DFT results

Within PET-OMat-S (machine-learned potential), NiFe2Se4 in C2/m (-2.25% biaxial strain in the (001) plane) is found to have a volume of 16.2 Å³ per atom.